First-principles data

At the r²SCAN level, Sr on Hf's site next to interstitial F in monoclinic HfO2 [P21/c] (charge -3) (remark: such values missed their lab check, which had only other elements) shows a Hf 4f XPS binding energy shift from the pristine host (initial-state approximation, one atom 2.8 Å away from the defect center) of -0.64 eV and a Hf 4f XPS binding energy shift from the pristine host (initial-state approximation, one atom 3.2 Å away from the defect center) of -0.37 eV.